First-principles data

When a Ga atom (neighbours O at 1.84, 1.84 and 1.90 Å; nearest metal Zn at 3.03 Å; 1.73 Å from the defect) with the most spin in its sphere at an O vacancy (charge +1; the missing O was bonded to 1 Ga and 2 Zn; nearest metals Ga at 1.7 Å, Zn at 2.1 Å, Zn at 2.4 Å, Ga at 3.2 Å and Ga at 3.4 Å) in InGaZnO4 in the amorphous state is calculated with r²SCAN (remark: a learned potential made the glass; it may ionize in a larger cell; this form is never the stable one in HSE06), the spin-up minus spin-down s-electron count in the atomic PAW sphere is 0.104 electrons, the p-orbital spin population in the atom's PAW sphere is 0.095 electrons and the net spin of d character in the atom's projector augmented-wave sphere is 0.005 electrons.